First-principles data

formula, case, functional, remark, kinetic energy of the departing fragment along the normal (at 17.8 fs) [eV], kinetic energy of the departing fragment along the normal (at 37.3 fs) [eV], kinetic energy of the departing fragment along the normal (at 61.3 fs) [eV], kinetic energy of the departing fragment along the normal (at 91.3 fs) [eV], kinetic energy of the departing fragment along the normal (at 130.3 fs) [eV], kinetic energy of the departing fragment along the normal (at 187.3 fs) [eV]
"hydroxylated monoclinic HfO2(001), with 7.6 bridging OH per nm², then modified (OH replaced by Br: 3.8 per nm²)", "recoil ejection of HfBr from the surface, 11.91 eV recoil along the outward surface normal applied to HfBr as a unit, bridging ligands included, 5 Hf-O and 1 Br-Hf surface bonds, Hf 2.60 Å beneath the topmost atom, 1.06 nm² supercell, T = 0 K, single MD trajectory, fragment taken as the kicked atoms with any ligands carried along, less any that detached", r²SCAN molecular dynamics, "may be off, as the trajectory didn't conserve energy well", 9.95, 7.16, 4.74, 2.91, 1.62, 0.80